Computed values

Task: estimate the DFT (PBE) result for Cs3NiCl5 in I4/mcm (compare: mixture).
Answer: volume per atom (PBE) 36.62 Å^3/atom and ΔEf (PBE) -1.560 eV atom⁻¹

Q: What does r2SCAN meta-GGA give for AgScS2 in P3m1?
A: The total magnetic moment per atom is 0.00 μ_B/atom.

Task: estimate the r2SCAN meta-GGA result for B2 YIn.
Answer: bulk modulus B 61 GPa

Q: What does r2SCAN meta-GGA give for RbAlO2 in Cmce?
A: The total magnetic moment per atom is 0.00 μ_B/atom.

Task: estimate the r2SCAN meta-GGA result for LiMgPO4 in R3.
Answer: calculated minimum direct band gap 5.89 eV

Q: What does r2SCAN meta-GGA give for Cs5AuSn4 in R-3 (no spin)?
A: The volumetric mass density is 4.24 g/cc and the E_coh is 2.31 eV atom⁻¹.

Q: What does PBEsol+DMFT at 600 K, paramagnetic give for La2YMn3P3O3 in P4/nmm?
A: The largest DMFT instantaneous local moment m_inst along the spin quantisation axis is 4.39 μ_B, the largest long-lived local moment along one axis in paramagnetic DMFT is 4.3 μ_B and the paramagnetic DFT+DMFT gap is 0.6 eV.

Q: What does HSE06 hybrid DFT give for PbBe3O4 in P-62c?
A: The calculated energy band gap is 4.43 eV.